Calculated properties

1. elpasolite CrKCs2F6: HSEsol modulus of rigidity (Hill average) 20.18 GPa, Young's modulus (Voigt–Reuss–Hill average) 51.94 GPa, elastic stiffness coefficient c11 78.64 GPa, elastic stiffness coefficient c12 21.57 GPa, elastic stiffness coefficient c44 15.96 GPa, largest local spin magnetic moment μ_spin 2.563 μ_B
2. FeBe4Ge in No. 216, cell parameters taken from Be4FeSi: r²SCAN modulus of rigidity (Hill average) 142.2 GPa, Young's modulus (Voigt–Reuss–Hill average) 348.0 GPa, elastic stiffness coefficient c11 452.4 GPa, elastic stiffness coefficient c12 88.70 GPa, elastic stiffness coefficient c44 120.5 GPa, ν (Hill average) 0.224
3. Hg3BeS4 in No. 215: PET-MAD-S 1.6 (machine-learned potential) modulus of rigidity (Hill average) 23.24 GPa, Young's modulus (Voigt–Reuss–Hill average) 62.19 GPa, elastic stiffness coefficient c11 83.34 GPa, elastic stiffness coefficient c12 54.41 GPa, elastic stiffness coefficient c44 31.93 GPa, ν (Hill average) 0.338
4. AlLiAuSc in No. 216: MACE-MPA-0 (machine-learned potential) modulus of rigidity (Hill average) 48.12 GPa, Young's modulus (Voigt–Reuss–Hill average) 122.0 GPa, elastic stiffness coefficient c11 121.3 GPa, elastic stiffness coefficient c12 70.29 GPa, elastic stiffness coefficient c44 73.53 GPa, ν (Hill average) 0.267
5. NiCo2 in No. 12: EAM (force field) modulus of rigidity (Hill average) 69.19 GPa, Young's modulus (Voigt–Reuss–Hill average) 183.8 GPa, ν (Hill average) 0.329, aggregate compressional wave velocity VP 5.540 km s⁻¹, isotropic aggregate VS 2.800 km s⁻¹, Debye temperature from elastic constants 419.3 K
6. Cs2Hg2Se3 in C2/m: PET-OMAD-S (machine-learned potential) modulus of rigidity (Hill average) 8.63 GPa, Young's modulus (Voigt–Reuss–Hill average) 22.49 GPa, ν (Hill average) 0.303, aggregate compressional wave velocity VP 2.221 km s⁻¹, isotropic aggregate VS 1.180 km s⁻¹, Debye temperature from elastic constants 120.5 K
7. Ni2Rh2Al5Si3 in Fmm2: PET-OMat-S (machine-learned potential) modulus of rigidity (Hill average) 37.89 GPa, Young's modulus (Voigt–Reuss–Hill average) 103.5 GPa, ν (Hill average) 0.366, aggregate compressional wave velocity VP 6.023 km s⁻¹, isotropic aggregate VS 2.770 km s⁻¹, Debye temperature from elastic constants 375.1 K
8. SrCa2PbTe4 in P2/m: SevenNet-l3i5 (machine-learned potential) modulus of rigidity (Hill average) 17.52 GPa, Young's modulus (Voigt–Reuss–Hill average) 44.63 GPa, ν (Hill average) 0.274, aggregate compressional wave velocity VP 3.280 km s⁻¹, isotropic aggregate VS 1.831 km s⁻¹, Debye temperature from elastic constants 185.2 K
9. BiSn2AgNi3 in No. 8: MACE-MPA-0 (machine-learned potential) modulus of rigidity (Hill average) 29.98 GPa, Young's modulus (Voigt–Reuss–Hill average) 80.58 GPa, ν (Hill average) 0.344, aggregate compressional wave velocity VP 3.664 km s⁻¹, isotropic aggregate VS 1.786 km s⁻¹, Debye temperature from elastic constants 226.1 K
10. Ni2PtRu7 in No. 156: PET-OMat-S (machine-learned potential) modulus of rigidity (Hill average) 123.6 GPa, Young's modulus (Voigt–Reuss–Hill average) 320.7 GPa, elastic stiffness coefficient c11 453.6 GPa, elastic stiffness coefficient c12 179.4 GPa, elastic stiffness coefficient c13 160.5 GPa, elastic stiffness coefficient c33 472.2 GPa
11. BiIn4As2Sb in No. 5: MACE-MPA-0 (machine-learned potential) modulus of rigidity (Hill average) 15.20 GPa, Young's modulus (Voigt–Reuss–Hill average) 40.83 GPa, frequency of the highest optical mode at Γ in the computed cell 191.0 1/cm, energy relative to the ordered P-4m2 structure 1.506 meV per atom, ν (Hill average) 0.343, aggregate compressional wave velocity VP 3.323 km s⁻¹
12. Bi2PtPdO8 in No. 10: PET-OMat-S (machine-learned potential) modulus of rigidity (Hill average) 60.58 GPa, Young's modulus (Voigt–Reuss–Hill average) 160.2 GPa, ν (Hill average) 0.322, aggregate compressional wave velocity VP 5.131 km s⁻¹, isotropic aggregate VS 2.628 km s⁻¹, Debye temperature from elastic constants 369.3 K
13. La2Rh3Zn in R-3m: PET-MAD-S 1.6 (machine-learned potential) modulus of rigidity (Hill average) 33.03 GPa, Young's modulus (Voigt–Reuss–Hill average) 90.04 GPa, elastic stiffness coefficient c11 157.5 GPa, elastic stiffness coefficient c12 65.46 GPa, elastic stiffness coefficient c13 87.51 GPa, elastic stiffness coefficient c33 207.4 GPa
14. Cu3Co in No. 221: EAM (force field) modulus of rigidity (Hill average) 55.85 GPa, Young's modulus (Voigt–Reuss–Hill average) 146.5 GPa, elastic stiffness coefficient c11 167.8 GPa, elastic stiffness coefficient c12 110.3 GPa, elastic stiffness coefficient c44 86.95 GPa, ν (Hill average) 0.311
15. MgScAlTe4 in I-4: PET-OMAD-S (machine-learned potential) modulus of rigidity (Hill average) 10.21 GPa, Young's modulus (Voigt–Reuss–Hill average) 26.86 GPa, elastic stiffness coefficient c11 37.02 GPa, elastic stiffness coefficient c12 23.11 GPa, elastic stiffness coefficient c13 18.77 GPa, elastic stiffness coefficient c33 27.32 GPa
16. AuNi2CrN in No. 123: r²SCAN (remark: not the ground state; doubtful) modulus of rigidity (Hill average) 74.56 GPa, Young's modulus (Voigt–Reuss–Hill average) 199.0 GPa, elastic stiffness coefficient c11 311.9 GPa, elastic stiffness coefficient c12 157.7 GPa, elastic stiffness coefficient c13 126.6 GPa, elastic stiffness coefficient c33 355.6 GPa